Calculated properties

Within DFT (PBEsol), monoclinic ScBr<sub>2</sub>Cl (Pm) is found to have a computed band gap of 2.3 eV.
tetragonal Fe<sub>7</sub>Co<sub>4</sub>Ni<sub>3</sub> (P4/mmm) was studied in optB88-vdW, where its density of states within about 0.4 eV of the Fermi level equals 1.109 states/eV per atom, its spin polarisation near the Fermi level equals -68.47 % and its largest spin moment on one atom equals 2.653 μB.
a (11-20)-oriented rhombohedral Al<sub>2</sub>AsBi surface (R3m) (thickness t = 4.2 Å) was studied in DFT (LDA), where its electron affinity equals 3.8 eV.
GeBiSbTe4 (P21/m) was studied in DFT (LDA) (remark: doubtful: it includes the strain energy of another functional's geometry), where its formation energy equals -0.1 eV per atom.